DFT results

According to LAK on r2SCAN geometries, an O atom (bonded to 1 In, 1 Ga and 2 Zn; 3.32 Å from the defect) at an O vacancy holding one H (charge +1; as H on metal; the missing O was bonded to 1 In and 3 Zn; nearest metals Zn at 1.9 Å, Zn at 2.0 Å, In at 2.0 Å, Zn at 2.8 Å and Zn at 3.3 Å) in glassy InGaZnO₄ (remark: such values missed their lab check; a learned potential made the glass; includes a lasting rearrangement of the glass) has a quadrupole coupling C_Q of ¹⁷O of -2.28 MHz.